PBEsol with spin–orbit coupling run on BaSn in No. 63 finished: plasma frequency = 1.8 eV, Fermi velocity vF (rms) = 0.38 ×10⁶ m/s, ħω_ln = 8.1 meV, ħω̄_2 = 9.9 meV, λ⟨(ħω)²⟩ = 18 meV², phonon energy at which the cumulative electron-phonon coupling λ(ω) reaches half its total = 8.6 meV
r2SCAN run on La8AsSe3S4 in No. 166 finished: ħω_p,a = 3.5 eV, ωp (E ∥ c) = 2.9 eV
r2SCAN run on Ti5CN4 in No. 71 finished: plasma frequency = 6.7 eV, Fermi velocity vF (rms) = 0.66 ×10⁶ m/s, electronic density of states N(EF) for both spin directions = 0.38 per eV per atom, electron-phonon coupling strength = 0.65, transport electron-phonon coupling constant = 0.85, phonon energy ħω where cumulative λtr(ω) reaches λtr/2 = 31 meV
r2SCAN run on Mo2BC (molybdenum boron carbide) in No. 63 (remark: Its bands change steeply within kT of the Fermi level, as in a semimetal, so the values depend strongly on where the functional puts the bands' edges) finished: plasma frequency = 4.9 eV, Fermi velocity vF (rms) = 0.51 ×10⁶ m/s, electronic density of states N(EF) for both spin directions = 0.36 per eV per atom, electron-phonon coupling strength = 0.98, transport electron-phonon coupling constant = 1.48, phonon energy ħω where cumulative λtr(ω) reaches λtr/2 = 12 meV